crystal  space group  system  functional  remark  surface energy γ [J m-2]  measured
SrScCuTe3  Cmcm  (110) facet, 8.0 Å slab  GAM  doubtful: it includes the strain energy of another functional's geometry  0.28  -
MgCd5Te6  Cm  (010) facet, 13.7 Å slab  r2SCAN meta-GGA  -  0.27  -
Ba4PBiO  I4mm  (100) facet, 5.1 Å slab  r²SCAN+rVV10  doubtful: it includes the strain energy of another functional's geometry  0.49  -
Sc2In3GaN6  C2/m  (100) facet, 14.4 Å slab  PET-OMAD-S (machine-learned potential)  -  1.88  -
InAlTe2  R3m  (11-20) surface, 6.1 Å film  DFT (PBEsol)  -  0.33  -
HfTa3C2As2  P3m1  (11-20) surface, 6.6 Å film  rev-vdW-DF2  doubtful: it includes the strain energy of another functional's geometry  2.64  -
MgY4In3  I4/mmm  (100) facet, 7.9 Å slab  r2SCAN meta-GGA  -  1.00  -
La6PS5  C2/m  (010) facet, 18.6 Å slab  HSE06 hybrid DFT  doubtful: it includes the strain energy of another functional's geometry  0.94  -
RhGaSb  F-43m  (110) surface, 10.8 Å film  PET-OMat-S (machine-learned potential)  -  0.76  -
SrRuNiSi2  I-4m2  (100) surface, 4.0 Å film  DFT (PBEsol)  -  1.65  -
BaMoSbO6  P312  (11-20) facet, 5.4 Å slab  PET-OMAD-S (machine-learned potential)  -  0.53  -
Mn5Al  Cmmm  (100) facet, 3.9 Å slab  PBEsol+SOC  doubtful  3.00  -
Cu3O2F2  P21/c  (010) facet, 12.0 Å slab  r2SCAN meta-GGA  -  0.81  -
Mn2Fe2Co  Fmmm  (010) facet, 3.9 Å slab  DFT (PBEsol)  -  2.77  -
KRuPb2O6  P21/c  (010) facet, 9.4 Å slab  r2SCAN meta-GGA  doubtful  0.25  -
Ni3ZnAl2  P4/mmm  (110) facet, 6.1 Å slab  HISS  doubtful: it includes the strain energy of another functional's geometry  1.76  -
RbSbF3Br  P-1  (010) facet, 13.6 Å slab  DFT (PBEsol)  -  0.15  -
CuCdAlTe3  Cm  (010) surface, 6.5 Å film  WC  doubtful: it includes the strain energy of another functional's geometry  0.43  -
Hf2Nb2CN2  Imm2  (010) surface, 6.7 Å film  r2SCAN meta-GGA  -  1.81  -
FrZnI3  Cmc21  (110) facet, 14.5 Å slab  r2SCAN meta-GGA  -  0.09  -
Rh2O3(II)-type Fe2O3  Pbcn  (100) surface, 13.8 Å film  rigid-ion Morse (force field)  -  3.46  Fe2O3 (haematite, R-3c): mean surface energy 1.357 J/m² (surface free energy in vacuo)
SrH4N2  I41/amd  (001) facet, 5.5 Å slab  HSE06 hybrid DFT  -  0.37  -
YNiAl2  Cmmm  (100) facet, 4.2 Å slab  r2SCAN meta-GGA  -  1.56  -
GaAl2N3  Cc  (010) facet, 9.4 Å slab  r²SCAN+rVV10+SOC  doubtful: it includes the strain energy of another functional's geometry  2.49  -